Simulation summary

Crystal, Symmetry, Theory, Energy of mixing from TiPtSn and TiPtSi in the F-43m structure [meV/atom], Hole mass (harmonic mean over directions) [m_e]
SnPt4Ti4Si3, #215, DFT (LDA), 18.71, 0.756